Calculated properties

Calculations on amorphous Sb12Si10Se58.5Te19.5 with a learned potential yield a density of 4.564 g cm⁻³ and an atom density of 31.06 atoms/nm³.
Calculations on amorphous aluminum magnesium niobium oxide (Mg/(Al+Mg+Nb) = 0.23, Nb/(Al+Mg+Nb) = 0.05) with DFT-r2SCAN (remark: a learned potential made the glass) yield a static k value of 9.22.